Q: What does GGA-PBEsol give for AlGa2Sb5Y2 in R3m, rhombohedral (remark: without LO-TO splitting)?
A: The highest zone-center phonon frequency is 305 cm⁻¹.

Q: What does DD-RSH-CAM give for MgCdZn4Se2Te4 in C222 (+3.6% shear strain between [100] and [010])?
A: The calculated smallest direct gap is 2.347 eV.

Q: What does HSE give for Ba3MgN2O in P4/mmm, tetragonal (remark: without LO-TO splitting)?
A: The highest zone-center phonon frequency is 669 cm⁻¹.

Task: estimate the r²SCAN result for Cd3MnSe4 in R3m, rhombohedral (remark: not the ground state).
Answer: mean electron effective mass 0.09 electron masses

Q: What does PET-MAD-S 1.6 (machine-learned potential) give for C2NbV2 in R-3m, rhombohedral?
A: The shear modulus (Hill average) is 131.2 GPa, the Young's modulus (Hill average) is 326.1 GPa, the elastic constant C11 is 446.1 GPa, the elastic constant C12 is 89.56 GPa, the elastic constant C13 is 107.3 GPa and the elastic constant C33 is 406.3 GPa.

Task: estimate the GGA-PBEsol result for SrLaAgCu in F-43m.
Answer: density of states within about 0.2 eV of the Fermi level 0.761 states/eV per atom, mean Fermi velocity 4.101 10⁵ m/s, shear modulus (Hill average) 21.15 GPa, Young's modulus (Hill average) 55.33 GPa, elastic constant C11 73.45 GPa and elastic constant C12 35.33 GPa

Task: estimate the HSE result for B3CHf4 in Pm-3m, cubic.
Answer: bulk modulus 190 GPa

Task: estimate the optB86b-vdW result for AlB3Sb4 in Cm, monoclinic (remark: doubtful: it includes the strain energy of another functional's geometry).
Answer: formation energy 0.38 eV per atom

In the lab, GeS (orthorhombic, Pnma) shows a hole mobility of 90 cm²/(V s) and a hole mobility of 70 cm²/(V s) (300 K).
Task: estimate the PBEsol on HSE06 bands + spin-orbit coupling result for GeS in P3m1.
Answer: electron mobility at 300 K (mean over directions) 97.72 cm²/(V s), electron mobility at 300 K (in the basal plane) 112.1 cm²/(V s), hole mobility at 300 K (mean over directions) 47.36 cm²/(V s), hole mobility at 300 K (in the basal plane) 20.92 cm²/(V s) and hole mobility at 300 K (along c) 100.2 cm²/(V s)

Q: What does DFT-LDA give for Y2CBr2 in R-3m (+2.4% shear strain between [11-20] and [0001])?
A: The energy relative to the unstrained cell is 0.443 meV/atom and the shear stress is 0.264 GPa.

Task: estimate the GGA-PBEsol result for In4AlP5 in R3m.
Answer: transverse speed of sound in a polycrystal 2.800 km/s and elastic Debye temperature 320.9 K

Task: estimate the PBEsol+D3(BJ) result for CH4 (methane) in I-43m, cubic (pressure: 1 GPa) (remark: without LO-TO splitting).
Answer: highest zone-center phonon frequency 3084 cm⁻¹

Experiment gives HfGe2 (Cmcm) a band gap of 0 eV (a metal, no gap).
Q: What does HSE give for HfGe2 (hafnium digermanide) in Cmcm, orthorhombic?
A: The calculated band gap is 0.00 eV.

Task: estimate the PET-OMat-S (machine-learned potential) result for CaCl4CsRb in I4mm, tetragonal.
Answer: volume 35.8 Å³ per atom

Task: estimate the LDA+SOC result for ordered SrSe0.25Te0.25S0.5 in Cmmm, orthorhombic.
Answer: bulk modulus 50 GPa

Q: What does optB88-vdW give for ScRhS in F-43m (remark: without LO-TO splitting)?
A: The highest zone-center phonon frequency is 243 cm⁻¹.